Computed values

We ran HSE06 on r2SCAN geometries on an O atom (bonded to 1 In, 1 Ga and 1 Zn; 3.15 Å from the defect) at an O vacancy (charge 0; the missing O was bonded to 2 In and 2 Zn; nearest metals In at 1.4 Å, Zn at 2.0 Å, Zn at 2.0 Å, Zn at 3.3 Å and Ga at 3.3 Å) in amorphous InGaZnO$_4$ quenched at 270 K/ps (remark: such values missed their lab check; a learned potential made the glass; the structure isn't a minimum in HSE06; includes a lasting rearrangement of the glass) and found that its ¹⁷O quadrupole coupling constant (C_Q) is 5.17 MHz.